Simulation summary

monoclinic ordered Sc0.125Al0.875N (space group Cm), cadmium-on-scandium substitution, an ordered alloy
functional: HSE
remark: this charge state isn't settled
distance from the Cd atom to its nearest neighbour, N (charge +2): 2.14 Å
displacement of the Cd atom from the lattice site (charge +2): 0.02 Å
distance from the Cd atom to its nearest neighbour, N (charge +1): 2.07 Å
displacement of the Cd atom from the lattice site (charge +1): 0.09 Å
distance from the Cd atom to its nearest neighbour, N (charge 0): 2.11 Å
displacement of the Cd atom from the lattice site (charge 0): 0.11 Å